First-principles data

Task: estimate the PBEsol on HSE06 geometries result for a defect pair of a Mg atom occupying an Al lattice site and a Mg atom occupying an Al lattice site (Mg_Al–Mg_Al) in θ-Al2O3 (charge 0, spin 1, on the Al site with 6 O at a mean 1.93 Å and the Al site with 6 O at a mean 1.93 Å, about Ci symmetry, nucleus: O with 2 Al at 1.71 to 1.73 Å and 1 Mg at 1.96 Å, 2.85 Å from the atom with the most spin, mean of 2 alike).
Answer: ¹⁷O Fermi contact term -1.81 MHz, uniaxial hyperfine constant b of the oxygen-17 nucleus (A∥ = a + 2b) -4.35 MHz, ¹⁷O quadrupole coupling constant 2.04 MHz and Voronoi atomic spin population ρ 0.060 electrons